Computed values

[DFT-PBEsol] cobalt indium sulfide Co4InS8 (F-43m): density of states within about 0.4 eV of the Fermi level = 0.689 states/eV per atom, shear modulus (Hill average) = 18.90 GPa, Young's modulus (Hill average) = 52.61 GPa, elastic constant C11 = 105.0 GPa, elastic constant C12 = 69.08 GPa, elastic constant C44 = 19.55 GPa
[r2SCAN+rVV10] intermetallic RhPdZnGa (P4mm): energy of formation = -0.65 eV/atom
[DFT-PBEsol] intermetallic Nb3Au2 (I4/mmm), (110) face, 9.5 Å thin film: density of states within about 0.2 eV of the Fermi level = 0.763 states/eV per atom
[DFT-r2SCAN] ZrPt7Si2 (I4/mmm), (100) surface, 6.0 Å film: density of states within about 0.2 eV of the Fermi level = 0.553 states/eV per atom
[LDA+U] CrOCl (Pmmn), sheet, 1 layer: ionization energy = 6.69 eV
[DFT-PBEsol] intermetallic Mn3Pt2Ni5 (Pmmm), (110) face, 4.2 Å thin film: work function = 4.99 eV
[DFT-r2SCAN] titanium selenide Ti2Se (C2/m): energy of formation = -0.90 eV/atom
[r2SCAN+SOC] La2CuAl3 (P63/mmc), neutral Al interstitial, 36-atom cell, from the pure elements (remark: doubtful: it includes the strain energy of another functional's geometry): defect formation energy = 1.60 eV
[DFT-HSE06] intermetallic MnIrCoAl (F-43m), (110) face, 8.3 Å thin film (remark: doubtful): work function = 4.55 eV
[GFN1-xTB (tight binding)] W3MoS2Se6 (P-6m2), neutral interstitial S, supercell of 36 atoms (remark: doubtful: it relaxed to a cell whose proportions differ from the given one's by over 8%): calculated widest gap near the Fermi level = 0.737 eV, calculated gap between filled and empty levels = 0.737 eV
[DFT-HSE06] Th2N2S (P-3m1), (11-20) surface, 8.0 Å film: calculated band gap = 2.51 eV
[DFT-HSE06] calcium titanium tungsten oxide CaTi2WO8 (C2/m): calculated band gap = 3.54 eV
[DFT-r2SCAN] α-Sr2CrO4, (001) face, 6.3 Å thin film: mean distance to the nearest neighbour = 2.120 Å, distance between the film's outermost nuclei = 3.920 Å, shortest distance between two atoms = 1.893 Å
[mBEEF] intermetallic LaSc2Al3 (P4/mmm), (110) face, 9.8 Å thin film: work function = 3.14 eV
[PBEsol+DMFT] vanadium nickel germanide VNi14Ge (P4/mmm): largest lasting moment of a d shell in the paramagnet = 0.355 μB, largest instantaneous moment of a d shell = 1.901 μB
[TM] intermetallic Ta2Ru3Co3 (P4mm): density of states within about 0.4 eV of the Fermi level = 1.086 states/eV per atom
[DFT-PBEsol] intermetallic CoOs3Ga (Cm): mean distance from Os to its 12 nearest neighbours = 2.655 Å, mean distance from Co to its 12 nearest neighbours = 2.653 Å
[vdW-DF3-opt2] Bi2S3 (bismuth sulfide) (R-3c), (0001) face, 9.3 Å thin film: ionization energy = 5.02 eV
[SOGGA] La2Pt2SbP (P3m1): density of states within about 0.2 eV of the Fermi level = 0.443 states/eV per atom
[DFT-HSE06] intermetallic Ti4GaSn (P-6m2), (11-20) face, 4.6 Å thin film: density of states within about 0.2 eV of the Fermi level = 0.789 states/eV per atom
[vdW-DF2] intermetallic Co2PtNiAl2 (P4mm), (110) face, 7.9 Å thin film: density of states within about 0.2 eV of the Fermi level = 0.842 states/eV per atom, spin polarisation near the Fermi level = -22.97 %, largest spin moment on one atom = 1.366 μB
[rev-vdW-DF2] W3MoC4 (P-6m2), (11-20) surface, 4.3 Å film: work function = 4.69 eV
[DFT-HSE06] Mg2AuSn (P4/mmm), (110) surface, 6.9 Å film (remark: doubtful): density of states within about 0.2 eV of the Fermi level = 0.403 states/eV per atom
[DFT-PBEsol] silver vanadium selenide Ag3VSe4 (P-43m), neutral vanadium on the Ag site, supercell of 32 atoms: net spin moment of the cell = 2 μB, largest spin moment on one atom = 1.018 μB
[r2SCAN+D3(BJ)-ATM] magnesium cadmium zinc sulfide Mg2Cd2ZnS5 (Imm2), (100) face, 4.0 Å thin film: electron affinity = 3.35 eV
[DFT-PBEsol] tantalum tungsten molybdenum silicide Ta2WMo2Si3 (C2/c), neutral Si-site vacancy (next to 4 Mo, 2 Si and 4 Ta), 32-atom supercell, referenced to the pure elements: defect formation energy = 2.91 eV
[HISS+SOC] intermetallic BaCu2In (R-3m), (11-20) face, 4.5 Å thin film: calculated band gap = 0.00 eV
[DFT-PBEsol] intermetallic Nb2WMo3 (Cmmm), (010) face, 13.5 Å thin film: work function = 4.57 eV
[DFT-HSE06] intermetallic Mg3Y3Ir2Au (P-62m), (10-10) face, 19.1 Å thin film: density of states within about 0.2 eV of the Fermi level = 0.484 states/eV per atom
[DFT-PBEsol] yttrium cadmium bismuth oxide YCd2BiO6 (R3), neutral Bi-site vacancy, 40-atom supercell, referenced to the pure elements: defect formation energy = 11.04 eV
[vdW-DF3-opt2] zirconium titanium selenide Zr2TiSe6 (P-31m), 2D sheet, 2-layer stack: work function = 5.55 eV
[OFR2] intermetallic Y3Au4Ga2 (C2/m): density of states within about 0.2 eV of the Fermi level = 0.504 states/eV per atom